DFT results

| Compound | Case | Theory | Remark | Result |
|---|---|---|---|---|
| diamond (carbon) | O-N pair (OC–NC), charge 0, spin 1/2, about Cs symmetry, nucleus: C with 4 C at 1.53 to 1.55 Å, 2.33 Å from the atom with the most spin, mean of 2 alike | DD-PBE0 on HSE06 geometries | - | A_iso(¹³C) 45.4 MHz; ¹³C anisotropic hyperfine parameter b (A∥ = a + 2b) 4.27 MHz; net spin within the atom's Voronoi cell 0.039 electrons |
| 4H-carborundum | Mg-B pair (MgSi–BSi), 4H polytype, charge -1, spin 1, on the quasi-cubic site of Si and the quasi-cubic site of Si, about C1 symmetry, nucleus: C with 3 Si at 1.85 to 1.86 Å and 1 Mg at 2.16 Å, 3.53 Å from the atom with the most spin | HSE06 hybrid DFT | the ground state is unsure | A_iso(¹³C) 22.5 MHz; ¹³C anisotropic hyperfine parameter b (A∥ = a + 2b) 24.5 MHz; net spin within the atom's Voronoi cell 0.524 electrons; local s-channel spin population (PAW-sphere projection) 0.016 electrons; Np↑ − Np↓ in the atom's PAW sphere 0.282 electrons |